Computed values

(101)-oriented AgBi2F12 surface (P-1), F-terminated, with F and F beneath, from the bulk band edges | r2SCAN+rVV10 | electron affinity 8.44 eV
(10-1)-oriented brannerite-type MnV2O6 surface (C2/m), O-terminated, with O and VO beneath, from the bulk band edges | r2SCAN+U | electron affinity 5.08 eV
(11-22)-oriented SrRuTaO6 surface (P312), O-terminated, with SrRuTaO4 beneath, from the bulk band edges | DFT-HSE06 | electron affinity 4.56 eV
BaSb2Xe5F22 (Fmmm), (010) surface, ending in 2 F over 2 F, from the bulk band edges | DFT-HSE06 | electron affinity 4.71 eV